1. orthorhombic MgGeN2 (010) surface (space group Pna21), 6.6 Å thick layer: PET-OMat-S (machine-learned potential) surface energy σ 1.63 J m⁻²
2. ordered CdTe0.25Se0.75 (space group P-43m): PET-OMAD-S (machine-learned potential) Γ-point frequency of the computational cell's topmost phonon branch 176.5 cm^-1, ΔH_mix relative to CdTe (F-43m) and CdSe (F-43m) 10.82 meV/atom
3. Co2B (101) surface (space group I4/mcm), 6.4 Å thick layer: MACE-MPA-0 (machine-learned potential) surface energy σ 2.69 J m⁻²
4. RuNiAl3 (110) surface (space group I4mm), 8.6 Å thick layer: r²SCAN surface energy σ 1.72 J m⁻²